First-principles data

HgMgSeTe (R3m, #160) was studied in PET-MAD-S 1.6 (machine-learned potential), where its bulk modulus K equals 42 GPa.

Within DFT-LDA, ScSb3Se4Te2 (R3m, #160) is found to have a bulk modulus K of 42 GPa.

Within CHGNet 0.3.0 (machine-learned potential), TaW2 (Fmmm) is found to have a bulk modulus K of 281 GPa.

TiNbB2 (P4/mmm) was studied in GGA-PBE, where its bulk modulus K equals 205 GPa.